orthorhombic Ge1 O8 Sn3 (#47), +1% biaxial strain parallel to (010), zero out-of-plane strain by PET-OMat-S+D3(BJ) (machine-learned potential) → energy relative to the unstrained cell 3.606 meV/atom, mean in-plane stress, positive in tension 4.782 GPa
MoOBr4 (I4) by DFT-HSE06 (remark: doubtful: it includes the strain energy of another functional's geometry) → energy of formation -0.8 eV/atom
rhombohedral Hg1 Pb3 S2 Se2 (#160) by DFT-HSE06 → calculated band gap 1.2 eV
Ga5PAs4 (Imm2), +3% biaxial strain in the (001) plane, other dimensions held by DFT-r2SCAN → calculated smallest direct gap 0.624 eV; vs measured: GaP0.2As0.8 (alloy, F-43m): band gap 1.67 eV (polycrystal, 1e+17 carriers per cm³, 300 K, direct, electroreflectance)